Al3Hf in I4/mmm, 0.2 at% Al above stoichiometry, D0_22 (tI8) polymorph / PBEsol + dilute-defect thermodynamics (remark: the same calculation in r2SCAN missed its lab check on diffusion in compounds) / effective E_a of diffusion by the Al vacancy mechanism at 300 °C, basal plane, sum of formation and migration energies 3.79 eV / effective E_a of diffusion by the Hf vacancy mechanism at 300 °C, basal plane, sum of formation and migration energies 3.26 eV / Arrhenius activation energy of D_⊥c for the Al antisite-vacancy pair at 300 °C, including defect formation and migration 3.12 eV / Arrhenius activation energy of D_⊥c for the Hf antisite-vacancy pair at 300 °C, including defect formation and migration 6.83 eV / Q_eff for basal-plane diffusion via divacancies at 300 °C, E_f + E_m 4.20 eV / in-plane (basal) effective diffusion activation energy for interstitial Al at 300 °C, sum of formation and migration energies 1.71 eV